Relaxed structures from a DFT study of interstitial Ge near the interface of HfO2/SiO2 on Si0.75Ge0.25(001) strained to Si

They can include metastable forms and reference structures, such as a clean host or a free molecule. Learned potentials proposed many of the starting structures, and made any amorphous part.

A periodic cell (Ge23H4Hf33O130Si100, charge +1, net moment 1 μB), relaxed in r2SCAN:
290
Lattice="10.8885 0 0 0 10.8885 0 1.0626 -0.3853 38.1647" pbc="T T T"
O 2.832 2.789 0.076
O 8.303 8.151 0.144
Si 4.034 3.895 0.186
Si 9.475 9.278 0.179
Si 4.081 9.394 0.24
Si 1.577 1.774 0.293
Si 2.006 7.068 0.258
Si 7.504 1.815 0.447
Si 7.207 6.983 0.387
Si 9.15 3.579 0.457
Ge 2.799 0.057 1.47
Si 0.256 8.146 1.463
Si 8.524 0.075 1.611
Si 5.688 2.824 1.55
Si 3.06 5.522 1.625
Ge 5.575 8.175 1.612
Ge 8.317 5.392 1.712
Ge 0.064 2.767 1.756
Si 4.223 1.459 2.806
Si 9.857 6.767 2.912
Si 1.52 9.531 2.932
Ge 7.003 9.638 2.921
Ge 1.548 4.231 2.983
Si 6.922 4.1 3.111
Si 4.332 6.808 3.101
Si 9.771 1.297 3.163
Si 5.505 0.152 4.256
Ge 2.92 2.752 4.335
Ge 8.428 8.137 4.324
Si 2.897 8.2 4.341
Si 0.279 -0.037 4.444
Si 8.358 2.724 4.408
Si 0.206 5.513 4.431
Si 5.649 5.463 4.494
Si 1.599 1.367 5.797
Si 6.961 1.426 5.771
Si 4.266 4.1 5.776
Si 9.744 4.099 5.787
Si 7.037 6.779 5.842
Si 1.575 6.854 5.759
Si 9.804 9.523 5.785
Si 4.226 9.56 5.782
Ge 6.818 9.759 5.937
Si 2.956 0.064 7.193
Ge 5.595 2.736 7.179
Si 0.248 2.757 7.152
Ge 2.908 5.469 7.151
Si 8.427 5.456 7.191
Ge 0.206 8.133 7.193
Ge 8.569 0.116 7.263
Si 5.578 8.051 7.261
Si 4.296 1.371 8.61
Si 1.56 4.113 8.568
Ge 7.008 4.121 8.566
Si 9.739 6.79 8.614
Si 7.018 9.54 8.605
Ge 1.578 9.567 8.565
Si 9.863 1.481 8.675
Si 4.256 6.736 8.661
Si 2.96 2.797 9.929
Si 5.692 0.038 9.958
Si 11.087 -0.007 9.984
Ge 8.356 2.733 10.016
Si 5.652 5.436 10.01
Si 11.106 5.447 9.973
Ge 2.947 8.181 10.01
Si 8.388 8.169 9.97
Si 1.59 1.402 11.191
Si 9.718 4.132 11.337
Si 6.999 6.83 11.325
Si 4.39 9.559 11.32
Si 7.009 1.336 11.435
Si 4.318 4.093 11.412
Si 1.556 6.8 11.371
Si 9.704 9.541 11.392
Ge 2.993 0.108 12.558
Ge 11.065 2.657 12.583
Si 2.983 5.529 12.737
Ge 8.348 5.485 12.743
Si 11.101 8.176 12.726
Si 8.341 -0.031 12.835
Si 5.672 2.717 12.813
Ge 5.693 8.188 12.781
Ge 1.571 4.069 13.92
Si 1.661 9.594 13.903
Si 4.308 1.323 14.139
Si 9.774 1.313 14.097
Si 9.755 6.851 14.13
Si 6.994 4.101 14.199
Si 4.242 6.909 14.213
Ge 7.039 9.518 14.387
Si 0.551 0.166 15.329
Si 2.645 2.498 15.27
Si 10.933 5.207 15.278
Si 8.719 2.96 15.358
Si 3.26 8.759 15.392
Si 5.836 5.754 15.481
Si 5.063 10.402 15.456
Si 8.255 7.829 15.666
O 1.57 1.369 15.764
O 9.83 4.091 15.823
O 7.063 6.746 15.908
H 0.823 5.814 16.376
O 3.06 3.311 16.604
O 8.178 2.177 16.682
O 11.185 10.224 16.72
O 2.465 8.626 16.846
H 5.316 -0.065 16.863
O 5.094 5.415 16.887
O 8.896 8.079 17.151
Si 1.269 9.347 17.709
O 6.47 3.557 18.023
Si 7.847 2.713 18.181
Si 2.586 3.377 18.154
O 1.06 3.968 18.25
O 10.024 5.898 18.16
Si 5.308 4.65 18.293
Si 9.78 7.485 18.391
O 11.214 8.235 18.403
O 9.217 3.461 18.665
O 2.682 1.892 18.754
O 3.823 4.215 18.815
Si 10.493 4.483 18.829
O 1.962 10.259 18.844
O 7.414 1.507 19.136
O 5.952 5.572 19.452
Si 2.061 0.749 19.7
O 8.988 7.72 19.807
O 0.558 1.269 20.049
O 6.654 10.064 20.139
Si 7.517 0.539 20.417
O 10.719 4.741 20.393
O 9.117 0.258 20.578
O 2.923 0.557 21.043
Si 6.381 5.185 20.972
Si 10.375 1.027 21.212
O 7.823 4.523 21.234
Si 9.184 7.986 21.401
Hf 5.986 8.798 21.479
O 5.274 4.152 21.59
O 6.378 6.659 21.67
O 10.358 8.95 21.736
O 7.07 1.199 21.811
O 3.238 5.747 21.817
Hf 9.702 4.456 22.001
O 4.134 8.221 22.031
O 10.016 2.412 22.053
O 7.846 8.571 22.223
O 2.843 3.129 22.32
Si 3.877 4.356 22.347
O 9.312 6.576 22.252
O 1.536 7.688 22.304
O 11.024 0.273 22.493
Si 2.999 7.176 22.523
O 5.372 10.275 22.736
Hf 3.141 1.025 22.956
O 11.281 4.809 23.303
Hf 0.681 9.225 23.281
O 2.57 9.945 23.448
Hf 7.568 6.634 23.5
Hf 6.566 0.84 23.699
O 4.894 1.955 23.744
O 1.576 1.805 23.888
O 3.827 4.592 24.004
O 6.457 5.002 23.972
Hf 10.42 1.53 24.115
O 8.847 4.855 24.108
O 8.395 1.975 24.162
O 3.332 7.199 24.199
O 5.864 7.611 24.195
Hf 1.833 3.82 24.328
Hf 4.422 9.185 24.285
O 11.45 7.819 24.814
Hf 10.418 6.025 24.89
O 8.72 7.448 24.947
O 10.621 10.591 24.888
O 6.204 10.137 25.05
Hf 5.023 5.915 25.136
O 3.701 0.331 25.209
Hf 7.489 3.598 25.166
O 10.984 3.067 25.41
O 1.366 5.471 25.624
O 6.569 1.661 25.707
Hf 4.529 2.194 25.878
O 2.702 3.002 26.053
O 5.574 4.005 26.083
Hf 2.141 7.308 26.163
O 3.7 8.764 26.185
O 6.686 6.263 26.473
O 3.745 6.015 26.661
O 8.586 9.76 26.678
O 9.775 5.984 26.764
Hf 6.803 -0.257 26.914
Hf 8.282 7.578 26.939
Hf 10.505 10.411 26.94
O 1.438 0.767 27.001
O 1.263 9.11 27.021
O 7.981 3.747 27.059
Hf 3.002 10.466 27.054
O 9.907 1.444 27.181
Hf 0.921 2.706 27.305
O 4.674 0.879 27.506
O 6.481 8.8 27.709
Hf 6.492 4.906 28.04
O 1.925 6.89 28.224
O 9.957 7.934 28.174
O 7.25 1.119 28.347
O 10.373 3.901 28.355
Hf 8.859 2.484 28.525
O 2.223 3.778 28.471
O 4.886 3.653 28.599
Hf 3.36 5.459 28.64
O 8.006 6.16 28.699
Hf 9.938 5.843 28.898
O 5.205 6.373 29
O 2.751 9.707 29.015
O 10.6 10.323 29.025
Hf 0.817 8.501 29.125
Hf 5.579 1.869 29.347
O 0.904 1.854 29.499
Hf 5.749 8.311 29.536
O 7.278 3.458 29.551
O 5.39 10.464 29.805
O 3.713 1.493 30.05
Hf 2.338 2.953 30.346
O 11.048 6.928 30.27
O 9.256 1.871 30.426
O 2.888 5.1 30.531
O 7.365 8.186 30.517
Hf 10.878 0.479 30.731
Hf 3.588 10.347 30.663
O 9.514 4.657 30.882
O 4.384 8.453 31.04
O 0.902 9.352 31.036
O 5.832 2.492 31.384
Hf 7.907 3.232 31.535
O 1.928 0.846 31.751
O 1.032 3.678 31.798
Si 10.554 4.495 32.096
Si 7.688 8.395 32.084
O 3.477 3.366 32.222
O 7.056 4.919 32.222
Hf 11.14 7.856 32.277
O 9.86 0.081 32.428
O 2.369 7.201 32.408
O 9.149 7.838 32.365
O 7.435 9.945 32.451
Hf 2.488 5.172 32.595
Si 4.811 2.588 32.653
O 7.784 1.7 32.785
O 11.209 5.801 32.772
O 6.477 7.582 32.904
O 3.196 9.826 32.852
O 4.244 1.109 33.044
Si 8.383 0.236 33.059
Si 2.731 0.464 33.134
O 4.702 5.93 33.088
Hf 4.033 7.939 33.097
O 9.73 3.578 33.198
Si 6.351 5.929 33.229
O 5.425 3.312 33.984
O 11.189 8.704 34.08
O 1.906 0.773 34.454
O 2.409 5.172 34.566
O 8.232 0.048 34.687
O 7.16 5.831 34.651
Si 9.952 3.426 34.85
O 3.394 7.592 34.966
O 11.481 2.885 35.193
O 8.772 2.494 35.413
O 9.613 4.9 35.411
O 9.242 7.459 35.399
O 3.466 2.541 35.476
Si 5.091 2.797 35.504
Si 10.745 8.122 35.502
Si 1.93 1.967 35.553
Si 8.467 6.05 35.594
Si 2.418 6.427 35.576
Si 7.781 1.228 35.687
O 6.171 1.568 35.671
O 11.804 6.963 35.893
O 5.418 3.807 36.752
O 10.798 9.205 36.755
O 1.823 1.292 37.029
O 2.836 5.848 37.051
O 7.86 5.977 37.108
O 8.108 0.751 37.195
H 5.82 9.576 37.212
H 10.734 3.649 37.321
O 4.04 7.904 37.935

A periodic cell (Ge23H4Hf33O130Si100, charge +1, net moment 1 μB), relaxed in r2SCAN:
290
Lattice="10.8885 0 0 0 10.8885 0 1.0626 -0.3853 38.1647" pbc="T T T"
O 2.85 2.764 0.072
O 8.291 8.159 0.119
Si 4.047 3.872 0.186
Si 9.473 9.277 0.163
Si 4.063 9.391 0.249
Si 1.59 1.759 0.297
Si 1.989 7.054 0.268
Si 7.204 6.985 0.37
Si 7.508 1.814 0.455
Si 9.149 3.585 0.463
Ge 2.818 0.063 1.502
Si 0.227 8.133 1.467
Si 8.536 0.067 1.597
Si 5.684 2.801 1.568
Si 3.062 5.499 1.613
Ge 5.582 8.179 1.598
Ge 0.07 2.763 1.744
Ge 8.304 5.401 1.71
Si 4.286 1.403 2.87
Si 9.806 6.792 2.947
Si 1.492 9.534 2.921
Ge 7.038 9.616 2.903
Ge 1.551 4.217 2.984
Si 6.913 4.106 3.107
Si 4.339 6.791 3.072
Si 9.771 1.301 3.15
Si 5.61 0.05 4.263
Ge 2.933 2.737 4.332
Si 2.832 8.132 4.281
Ge 8.396 8.17 4.323
Si 8.357 2.736 4.387
Si 0.188 5.503 4.426
Si 0.254 -0.043 4.45
Si 5.647 5.473 4.5
Si 4.223 9.503 5.606
Si 6.974 1.377 5.715
Si 1.572 1.386 5.781
Si 4.235 4.12 5.769
Si 9.727 4.097 5.779
Si 1.544 6.84 5.761
Si 7.055 6.822 5.803
Si 9.753 9.505 5.756
Ge 8.409 0.001 7.144
Si 2.892 0.046 7.197
Si 0.202 2.739 7.162
Ge 5.595 2.769 7.16
Ge 2.898 5.486 7.167
Si 8.406 5.469 7.175
Si 5.658 8.135 7.192
Ge 11.062 8.144 7.177
Ge 5.487 10.747 7.283
Si 9.746 1.386 8.56
Si 1.516 4.13 8.558
Ge 7.007 4.129 8.578
Si 4.299 6.807 8.581
Si 9.737 6.777 8.611
Ge 1.549 9.547 8.583
Si 4.21 1.457 8.702
Si 7.102 9.468 8.674
Si 11.036 0.01 9.943
Si 5.691 0.033 10.004
Ge 8.356 2.701 9.985
Si 2.881 2.898 9.991
Si 11.089 5.446 9.976
Si 5.633 5.473 9.978
Si 8.45 8.118 10.037
Ge 2.96 8.174 9.987
Si 1.545 1.407 11.173
Si 9.699 4.115 11.321
Si 6.987 6.819 11.337
Si 4.366 9.555 11.327
Si 4.316 4.148 11.422
Si 1.556 6.806 11.358
Si 9.721 9.558 11.413
Si 7.007 1.357 11.456
Ge 2.963 0.119 12.538
Ge 11.046 2.661 12.587
Ge 8.334 5.465 12.742
Si 11.111 8.182 12.73
Si 8.339 -0.025 12.844
Si 5.657 2.745 12.811
Si 2.97 5.553 12.754
Ge 5.688 8.196 12.785
Ge 1.558 4.076 13.918
Si 1.66 9.602 13.911
Si 4.287 1.335 14.115
Si 9.767 1.317 14.107
Si 9.745 6.849 14.115
Si 6.98 4.104 14.213
Si 4.234 6.927 14.225
Ge 7.034 9.528 14.391
Si 0.546 0.173 15.337
Si 2.637 2.507 15.267
Si 10.918 5.212 15.275
Si 8.708 2.962 15.366
Si 3.265 8.781 15.4
Si 5.059 10.429 15.445
Si 5.83 5.765 15.488
Si 8.253 7.834 15.662
O 1.566 1.377 15.767
O 9.816 4.098 15.825
O 7.059 6.755 15.909
H 0.81 5.824 16.369
O 3.064 3.316 16.6
O 8.176 2.176 16.691
O 11.184 10.232 16.728
H 5.314 -0.013 16.844
O 5.089 5.428 16.895
O 2.468 8.641 16.852
O 8.903 8.079 17.144
Si 1.268 9.353 17.716
O 6.474 3.569 18.019
Si 7.846 2.72 18.186
Si 2.588 3.378 18.151
O 1.062 3.969 18.245
O 10.026 5.899 18.161
Si 5.307 4.656 18.296
Si 9.782 7.486 18.389
O 11.216 8.235 18.403
O 2.684 1.892 18.748
O 9.219 3.462 18.668
O 3.824 4.215 18.815
Si 10.497 4.484 18.829
O 1.958 10.262 18.855
O 7.405 1.519 19.144
O 5.951 5.577 19.457
Si 2.065 0.756 19.703
O 8.988 7.723 19.803
O 0.564 1.282 20.054
O 6.659 10.067 20.139
Si 7.521 0.542 20.418
O 10.725 4.741 20.393
O 9.122 0.266 20.568
O 2.93 0.564 21.043
Si 6.385 5.188 20.974
Si 10.378 1.032 21.212
O 7.828 4.525 21.231
Si 9.188 7.988 21.399
Hf 5.991 8.8 21.48
O 5.28 4.153 21.592
O 6.384 6.661 21.672
O 10.364 8.95 21.73
O 7.079 1.197 21.816
O 3.244 5.748 21.815
Hf 9.707 4.459 22.001
O 4.14 8.221 22.03
O 10.018 2.415 22.056
O 9.315 6.578 22.249
O 7.851 8.575 22.223
O 2.849 3.13 22.322
Si 3.882 4.357 22.348
O 1.541 7.689 22.301
O 11.022 0.273 22.492
Si 3.005 7.176 22.521
O 5.375 10.277 22.737
Hf 3.148 1.025 22.958
O 11.287 4.81 23.303
Hf 0.685 9.225 23.278
O 2.573 9.945 23.446
Hf 7.574 6.636 23.5
Hf 6.572 0.839 23.703
O 4.901 1.957 23.747
O 1.58 1.803 23.886
O 3.831 4.594 24.004
O 6.463 5.003 23.971
Hf 10.424 1.529 24.116
O 8.853 4.856 24.106
O 8.4 1.975 24.165
O 3.337 7.2 24.197
O 5.869 7.612 24.196
Hf 1.838 3.819 24.327
Hf 4.426 9.185 24.284
O 11.455 7.818 24.811
Hf 10.423 6.024 24.89
O 8.726 7.448 24.948
O 10.626 10.589 24.886
O 6.21 10.135 25.05
Hf 5.03 5.915 25.135
O 3.707 0.33 25.207
Hf 7.494 3.598 25.166
O 10.99 3.066 25.409
O 1.372 5.47 25.623
O 6.574 1.66 25.709
Hf 4.536 2.193 25.881
O 2.708 3 26.051
O 5.579 4.003 26.081
Hf 2.147 7.307 26.16
O 3.706 8.763 26.184
O 6.693 6.258 26.472
O 3.751 6.014 26.66
O 8.592 9.757 26.678
O 9.78 5.98 26.763
Hf 6.807 -0.262 26.915
Hf 8.287 7.575 26.94
Hf 10.51 10.408 26.938
O 1.443 0.764 26.998
O 1.268 9.107 27.018
O 7.987 3.744 27.058
Hf 3.008 10.464 27.054
O 9.913 1.441 27.178
Hf 0.927 2.703 27.303
O 4.68 0.874 27.506
O 6.486 8.794 27.708
Hf 6.498 4.902 28.04
O 1.932 6.889 28.221
O 9.962 7.93 28.174
O 7.257 1.114 28.347
O 10.379 3.897 28.354
Hf 8.865 2.48 28.524
O 2.23 3.775 28.469
O 4.892 3.647 28.596
Hf 3.365 5.457 28.638
O 8.011 6.156 28.7
Hf 9.943 5.838 28.898
O 5.212 6.368 28.999
O 2.757 9.704 29.013
O 10.607 10.32 29.023
Hf 0.822 8.498 29.122
Hf 5.586 1.864 29.347
O 0.912 1.85 29.497
Hf 5.756 8.307 29.536
O 7.285 3.452 29.55
O 5.396 10.459 29.803
O 3.719 1.487 30.048
Hf 2.346 2.949 30.343
O 11.057 6.922 30.265
O 9.264 1.865 30.424
O 2.894 5.096 30.529
O 7.374 8.187 30.515
Hf 10.886 0.474 30.73
Hf 3.594 10.341 30.662
O 9.522 4.65 30.882
O 4.389 8.447 31.037
O 0.91 9.346 31.033
O 5.841 2.482 31.383
Hf 7.916 3.224 31.535
O 1.936 0.838 31.749
O 1.042 3.67 31.797
Si 10.563 4.486 32.096
Si 7.697 8.39 32.083
O 3.488 3.361 32.217
O 7.061 4.911 32.213
Hf 11.149 7.847 32.272
O 9.868 0.076 32.425
O 2.377 7.194 32.407
O 9.156 7.829 32.36
O 7.445 9.937 32.457
Hf 2.498 5.166 32.594
Si 4.819 2.581 32.651
O 7.792 1.693 32.785
O 11.219 5.794 32.77
O 3.203 9.819 32.85
O 6.484 7.575 32.898
O 4.25 1.103 33.043
Si 8.393 0.23 33.062
Si 2.738 0.457 33.133
O 4.708 5.924 33.083
Hf 4.041 7.933 33.096
O 9.742 3.567 33.196
Si 6.358 5.921 33.222
O 5.43 3.306 33.983
O 11.197 8.701 34.071
O 1.912 0.764 34.453
O 2.42 5.164 34.565
O 7.171 5.821 34.64
O 8.247 0.045 34.69
Si 9.962 3.418 34.85
O 3.405 7.583 34.966
O 11.488 2.872 35.2
O 8.775 2.493 35.41
O 9.627 4.896 35.403
O 9.25 7.453 35.387
O 3.472 2.532 35.476
Si 5.098 2.786 35.502
Si 10.752 8.116 35.492
Si 1.939 1.953 35.557
Si 8.478 6.043 35.583
Si 2.425 6.421 35.574
Si 7.789 1.225 35.687
O 6.177 1.556 35.661
O 11.81 6.956 35.883
O 10.808 9.201 36.741
O 5.43 3.792 36.753
O 1.839 1.27 37.031
O 2.835 5.843 37.053
O 7.866 5.966 37.094
O 8.11 0.759 37.199
H 5.782 9.574 37.21
H 10.728 3.655 37.324
O 4.006 7.908 37.962

A periodic cell (Ge23H4Hf33O130Si100, charge +1, net moment 1 μB), relaxed in r2SCAN:
290
Lattice="10.8885 0 0 0 10.8885 0 1.0626 -0.3853 38.1647" pbc="T T T"
O 2.831 2.797 0.11
O 8.319 8.142 0.13
Si 4.052 3.879 0.199
Si 2.01 7.099 0.248
Si 9.492 9.272 0.164
Si 4.079 9.42 0.25
Si 1.591 1.765 0.309
Si 9.117 3.583 0.449
Si 7.217 6.976 0.371
Si 7.493 1.806 0.453
Ge 2.815 0.064 1.523
Si 0.251 8.147 1.481
Si 8.554 0.075 1.584
Si 5.687 2.801 1.593
Si 3.099 5.562 1.59
Ge 5.582 8.167 1.584
Ge 10.922 2.757 1.724
Ge 8.303 5.394 1.726
Ge 1.433 4.37 2.845
Si 4.293 1.375 2.893
Si 9.813 6.8 2.945
Ge 7.116 9.539 2.869
Si 1.523 9.528 2.956
Si 6.919 4.102 3.136
Si 4.346 6.82 3.105
Si 9.761 1.31 3.166
Ge 2.796 2.942 4.252
Si 5.761 10.837 4.304
Si 8.351 2.726 4.426
Si 0.18 5.542 4.447
Ge 8.42 8.143 4.352
Si 2.906 8.199 4.353
Si 0.241 10.835 4.444
Si 5.658 5.49 4.511
Ge 4.014 1.161 5.478
Si 1.505 1.363 5.809
Si 7.02 1.356 5.766
Si 9.726 4.108 5.795
Si 4.245 4.155 5.793
Si 7.047 6.827 5.842
Si 1.575 6.864 5.767
Si 4.289 9.491 5.773
Si 9.74 9.524 5.782
Ge 8.38 0.001 7.17
Ge 5.627 2.735 7.178
Si 11.078 2.767 7.201
Ge 2.904 5.509 7.196
Si 8.406 5.476 7.194
Ge 11.051 8.134 7.174
Si 5.683 8.179 7.206
Si 2.891 -0.026 7.326
Si 9.736 1.381 8.566
Si 1.551 4.12 8.58
Ge 7.01 4.141 8.598
Si 4.324 6.824 8.585
Si 9.716 6.797 8.623
Si 7.018 9.545 8.592
Si 4.289 1.376 8.655
Ge 1.492 9.492 8.656
Si 2.947 2.814 9.947
Si 5.704 0.031 9.975
Si 11.013 0.019 9.976
Ge 8.363 2.705 9.993
Si 5.635 5.482 9.993
Si 11.094 5.454 9.978
Ge 2.977 8.156 10.02
Si 8.362 8.188 9.974
Si 1.558 1.405 11.172
Si 9.706 4.12 11.322
Si 6.987 6.843 11.33
Si 4.378 9.572 11.33
Si 7.005 1.348 11.439
Si 4.311 4.124 11.402
Si 1.556 6.797 11.375
Si 9.68 9.545 11.403
Ge 2.961 0.115 12.547
Ge 11.056 2.664 12.584
Ge 8.334 5.479 12.73
Si 11.095 8.184 12.719
Si 8.328 -0.021 12.848
Si 5.66 2.734 12.801
Si 2.975 5.534 12.75
Ge 5.685 8.2 12.792
Ge 1.56 4.072 13.926
Si 1.647 9.599 13.907
Si 4.288 1.333 14.118
Si 9.769 1.321 14.102
Si 9.743 6.851 14.114
Si 6.983 4.105 14.196
Si 4.234 6.918 14.22
Ge 7.027 9.531 14.4
Si 0.543 0.173 15.335
Si 2.638 2.501 15.27
Si 10.919 5.215 15.274
Si 8.709 2.968 15.356
Si 3.252 8.769 15.391
Si 5.832 5.759 15.481
Si 5.046 10.422 15.45
Si 8.249 7.834 15.662
O 1.569 1.37 15.772
O 9.814 4.103 15.825
O 7.059 6.749 15.908
H 0.807 5.827 16.37
O 3.065 3.311 16.603
O 8.168 2.185 16.681
O 11.177 10.231 16.727
O 2.457 8.632 16.846
H 5.283 -0.029 16.855
O 5.096 5.415 16.89
O 8.897 8.076 17.147
Si 1.263 9.351 17.711
O 6.467 3.556 18.039
Si 7.846 2.715 18.182
Si 2.587 3.378 18.151
O 1.06 3.967 18.244
O 10.024 5.899 18.163
Si 5.305 4.652 18.296
Si 9.778 7.485 18.389
O 11.21 8.238 18.407
O 9.218 3.46 18.666
O 2.684 1.894 18.754
O 3.82 4.219 18.817
Si 10.494 4.482 18.826
O 1.96 10.26 18.847
O 7.42 1.502 19.133
O 5.949 5.578 19.455
Si 2.063 0.751 19.699
O 8.986 7.72 19.806
O 0.56 1.273 20.05
O 6.659 10.061 20.138
Si 7.521 0.536 20.414
O 10.724 4.736 20.391
O 9.121 0.255 20.581
O 2.925 0.557 21.042
Si 6.384 5.184 20.971
Si 10.379 1.026 21.212
O 7.827 4.522 21.231
Si 9.186 7.983 21.4
Hf 5.991 8.794 21.475
O 5.279 4.148 21.589
O 6.381 6.655 21.673
O 10.361 8.946 21.736
O 7.072 1.197 21.808
O 3.244 5.744 21.816
Hf 9.706 4.454 21.998
O 4.141 8.217 22.036
O 10.02 2.409 22.056
O 7.849 8.568 22.224
O 2.847 3.127 22.32
Si 3.882 4.352 22.345
O 9.315 6.573 22.25
O 1.541 7.685 22.301
O 11.029 0.27 22.491
Si 3.004 7.171 22.522
O 5.377 10.271 22.733
Hf 3.145 1.021 22.954
O 11.286 4.805 23.302
Hf 0.686 9.222 23.278
O 2.575 9.941 23.447
Hf 7.572 6.629 23.499
Hf 6.571 0.836 23.696
O 4.899 1.951 23.743
O 1.581 1.8 23.888
O 3.832 4.588 24.003
O 6.462 4.996 23.972
Hf 10.425 1.526 24.113
O 8.852 4.851 24.107
O 8.4 1.97 24.162
O 3.336 7.193 24.199
O 5.869 7.605 24.199
Hf 1.839 3.815 24.325
Hf 4.428 9.18 24.281
O 11.455 7.814 24.812
Hf 10.423 6.02 24.888
O 8.726 7.443 24.947
O 10.626 10.586 24.885
O 6.211 10.132 25.046
Hf 5.029 5.909 25.135
O 3.708 0.326 25.207
Hf 7.495 3.593 25.165
O 10.99 3.062 25.409
O 1.372 5.466 25.622
O 6.574 1.656 25.705
Hf 4.535 2.189 25.877
O 2.708 2.997 26.051
O 5.58 3.999 26.084
Hf 2.147 7.303 26.159
O 3.706 8.759 26.183
O 6.693 6.254 26.473
O 3.751 6.01 26.66
O 8.593 9.754 26.676
O 9.78 5.976 26.762
Hf 6.809 -0.263 26.909
Hf 8.288 7.571 26.937
Hf 10.511 10.405 26.936
O 1.444 0.761 26.999
O 1.269 9.104 27.017
O 7.987 3.739 27.059
Hf 3.009 10.461 27.051
O 9.914 1.438 27.178
Hf 0.928 2.701 27.301
O 4.68 0.873 27.505
O 6.486 8.793 27.704
Hf 6.499 4.898 28.04
O 1.932 6.885 28.221
O 9.963 7.927 28.172
O 7.258 1.112 28.345
O 10.38 3.893 28.354
Hf 8.866 2.476 28.523
O 2.23 3.773 28.469
O 4.893 3.646 28.602
Hf 3.367 5.455 28.637
O 8.013 6.152 28.701
Hf 9.945 5.835 28.895
O 5.213 6.367 28.998
O 2.758 9.701 29.011
O 10.608 10.317 29.023
Hf 0.824 8.495 29.12
Hf 5.588 1.86 29.346
O 0.914 1.847 29.5
Hf 5.759 8.306 29.532
O 7.286 3.448 29.552
O 5.397 10.457 29.803
O 3.721 1.484 30.05
Hf 2.349 2.947 30.342
O 11.057 6.919 30.265
O 9.264 1.86 30.424
O 2.896 5.095 30.529
O 7.377 8.187 30.512
Hf 10.889 0.471 30.729
Hf 3.594 10.339 30.659
O 9.525 4.644 30.886
O 4.39 8.444 31.032
O 0.915 9.343 31.032
O 5.844 2.479 31.386
Hf 7.918 3.219 31.534
O 1.939 0.837 31.753
O 1.047 3.667 31.798
Si 10.567 4.481 32.097
Si 7.701 8.388 32.079
O 3.492 3.36 32.217
O 7.067 4.907 32.217
Hf 11.152 7.844 32.268
O 9.872 0.073 32.426
O 2.379 7.191 32.404
O 9.159 7.827 32.358
O 7.448 9.935 32.456
Hf 2.501 5.164 32.592
Si 4.823 2.582 32.654
O 7.796 1.691 32.79
O 11.221 5.79 32.771
O 3.212 9.819 32.847
O 6.488 7.572 32.895
Si 8.397 0.226 33.061
Si 2.744 0.456 33.134
O 4.254 1.106 33.053
O 4.713 5.922 33.082
Hf 4.047 7.931 33.087
O 9.751 3.556 33.199
Si 6.362 5.919 33.222
O 5.431 3.311 33.988
O 11.201 8.698 34.069
O 1.921 0.76 34.458
O 2.429 5.163 34.566
O 7.173 5.822 34.642
O 8.252 0.038 34.69
Si 9.969 3.41 34.851
O 3.407 7.589 34.957
O 11.495 2.866 35.209
O 8.784 2.484 35.418
O 9.632 4.891 35.397
O 9.255 7.45 35.388
O 3.479 2.531 35.489
Si 5.104 2.784 35.504
Si 10.758 8.112 35.489
Si 1.947 1.948 35.563
Si 8.485 6.038 35.58
Si 2.433 6.425 35.566
Si 7.79 1.219 35.683
O 6.179 1.552 35.654
O 11.815 6.952 35.88
O 10.817 9.195 36.741
O 5.441 3.777 36.766
O 1.854 1.262 37.038
O 2.855 5.866 37.047
O 7.882 5.957 37.094
O 8.091 0.75 37.2
H 5.807 9.627 37.228
H 10.7 3.655 37.314
O 4.009 7.963 37.93
